Computed values

Crystal & Symmetry & Functional & Cohesive energy with spin-orbit coupling [eV/atom] \\
\hline
Pt3V2S8 & Pbam & r²SCAN & 4.42 \\
VRh$_5$Pt$_6$ & #71 & r²SCAN & 5.35 \\
Ta6VRu5 & Cmmm & r²SCAN & 7.08 \\
C$_{11}$H$_{14}$Cl$_2$F$_4$N$_2$OOs & #2 & r2SCAN+rVV10 & 4.61 \\